B substituting for Si at the Σ9 (221)[1-10] symmetric tilt grain boundary in diamond-cubic Si, substituting for Si 2.9 Å from the boundary plane, charge 0, one solute atom per 1.33 nm²
functional: DFT-r2SCAN
remark: not checked against measurements; its zero is rough, as the thin grains aren't like the bulk; a carrier is delocalized, so it depends on the cell's size
energy of the segregated solute minus that of the solute on a substitutional site in bulk Si: 0.04 eV